Calculated properties

compound	symmetry	system	theory	electronic density of states near the Fermi level (within about 0.2 eV) [states/eV per atom]	avg. Fermi velocity v<sub>F</sub> [10⁵ m/s]
BaSnSbCl	Amm2	on the lattice of PbSnSbCl	LDA	0.284	7.099